Computed values

crystal; symmetry; system; functional; remark; net spin magnetization integrated over the cell [μ_B]; max. atomic spin moment m_s [μ_B]
orthorhombic AgCNS; -; vanadium-on-silver substitution, 1 out of 8; optB86b-vdW; -; 4.002; 2.630
rhombohedral Li2AgInCl6; R3; lead-on-indium substitution, 1 out of 4; r2SCAN meta-GGA; -; 1; 0.114
delafossite copper indium oxide; R-3m; niobium-on-indium substitution, 25% Nb substitution; DFT (PBEsol); doubtful: the moment doesn't fit the electron count, so bands are partly filled on this k-mesh; 1.264; 0.526
monoclinic NaCoNi2O6; C2/m; chlorine-on-oxygen substitution (site 1 of 2), 1 out of 30; SOGGA; -; 0.997; 0.622